First-principles data

When Y2BiH3 (C2/m, monoclinic) is calculated with r2SCAN shifted to the HSE06 gap+SOC, the computed energy difference ΔE (absorption onset minus band gap) is 0.32 eV, the photon energy at which the direct absorption coefficient reaches 10 μm⁻¹ is 1.12 eV, the α_dir(589 nm) is 37 per μm and the limiting efficiency of a 0.5-micrometre-thick solar cell based on the direct absorption spectrum is 0.5 %. We ran r2SCAN+rVV10 shifted to the HSE06 gap on Tl2Ca2US6 (C2/m) and found that its computed energy difference ΔE (absorption onset minus band gap) is 0.45 eV, its photon energy at which the direct absorption coefficient reaches 10 μm⁻¹ is 2.97 eV, its α_dir(589 nm) is 0.00 per μm and its limiting efficiency of a 0.5-micrometre-thick solar cell based on the direct absorption spectrum is 9.3 %. When Cs2PbThS4 (P2/m, monoclinic) is calculated with r2SCAN+rVV10 shifted to the HSE06 gap, the computed energy difference ΔE (absorption onset minus band gap) is 0.92 eV, the photon energy at which the direct absorption coefficient reaches 10 μm⁻¹ is 3.65 eV, the α_dir(589 nm) is 0.00 per μm and the limiting efficiency of a 0.5-micrometre-thick solar cell based on the direct absorption spectrum is 2.2 %. We ran r2SCAN+rVV10 shifted to the HSE06 gap on Rb4Nd3SmSe8 (R-3m, rhombohedral) (remark: 4f levels left out) and found that its computed energy difference ΔE (absorption onset minus band gap) is 0.56 eV, its photon energy at which the direct absorption coefficient reaches 10 μm⁻¹ is 3.31 eV, its α_dir(589 nm) is 0.00 per μm and its limiting efficiency of a 0.5-micrometre-thick solar cell based on the direct absorption spectrum is 2.4 %. We ran r2SCAN+U shifted to the HSE06 gap on NaCeTiO4 (P4/nmm, tetragonal) and found that its computed energy difference ΔE (absorption onset minus band gap) is 0.31 eV, its photon energy at which the direct absorption coefficient reaches 10 μm⁻¹ is 5.67 eV, its α_dir(589 nm) is 0.15 per μm and its limiting efficiency of a 0.5-micrometre-thick solar cell based on the direct absorption spectrum is 12.9 %. We ran r2SCAN+U shifted to the HSE06 gap on LuWO4 (P2/c, monoclinic) and found that its computed energy difference ΔE (absorption onset minus band gap) is 0.38 eV, its photon energy at which the direct absorption coefficient reaches 10 μm⁻¹ is 4.44 eV, its α_dir(589 nm) is 1.6 per μm and its limiting efficiency of a 0.5-micrometre-thick solar cell based on the direct absorption spectrum is 16.6 %. We ran r2SCAN shifted to the HSE06 gap on RbCo5S8 (C2/m, monoclinic) and found that its computed energy difference ΔE (absorption onset minus band gap) is 0.38 eV, its photon energy at which the direct absorption coefficient reaches 10 μm⁻¹ is 1.71 eV, its α_dir(589 nm) is 45 per μm and its limiting efficiency of a 0.5-micrometre-thick solar cell based on the direct absorption spectrum is 21.3 %. We ran r2SCAN+rVV10 shifted to the HSE06 gap on TlBiO2 (C2/c, monoclinic) and found that its computed energy difference ΔE (absorption onset minus band gap) is 1.16 eV, its photon energy at which the direct absorption coefficient reaches 10 μm⁻¹ is 3.49 eV, its α_dir(589 nm) is 0.00 per μm and its limiting efficiency of a 0.5-micrometre-thick solar cell based on the direct absorption spectrum is 3.3 %. We ran r2SCAN shifted to the HSE06 gap+SOC on Rb2PbBr3Cl (Immm) and found that its computed energy difference ΔE (absorption onset minus band gap) is 0.00 eV, its photon energy at which the direct absorption coefficient reaches 10 μm⁻¹ is 3.42 eV, its α_dir(589 nm) is 4.4 per μm and its limiting efficiency of a 0.5-micrometre-thick solar cell based on the direct absorption spectrum is 21.7 %. When Sr2Sb2Se5 (Ima2, orthorhombic) is calculated with r2SCAN+rVV10 shifted to the HSE06 gap, the computed energy difference ΔE (absorption onset minus band gap) is 0.20 eV, the photon energy at which the direct absorption coefficient reaches 10 μm⁻¹ is 1.65 eV, the α_dir(589 nm) is 25 per μm and the limiting efficiency of a 0.5-micrometre-thick solar cell based on the direct absorption spectrum is 19.6 %. When HgZnS2 (Pmn21, orthorhombic) is calculated with r2SCAN shifted to the HSE06 gap, the computed energy difference ΔE (absorption onset minus band gap) is 0.10 eV, the photon energy at which the direct absorption coefficient reaches 10 μm⁻¹ is 2.72 eV, the α_dir(589 nm) is 5.8 per μm and the limiting efficiency of a 0.5-micrometre-thick solar cell based on the direct absorption spectrum is 29.0 %. When K2Y2NpSe6 (C2/m, monoclinic) is calculated with r2SCAN+rVV10 shifted to the HSE06 gap, the computed energy difference ΔE (absorption onset minus band gap) is 0.28 eV, the photon energy at which the direct absorption coefficient reaches 10 μm⁻¹ is 3.17 eV, the α_dir(589 nm) is 0.00 per μm and the limiting efficiency of a 0.5-micrometre-thick solar cell based on the direct absorption spectrum is 7.5 %.